Ta3N3SeS2 (Pmmn), (001) surface, atoms: as cut, against: water / r²SCAN / semilocal ionisation energy: 6.71 eV / semilocal electron affinity: 5.75 eV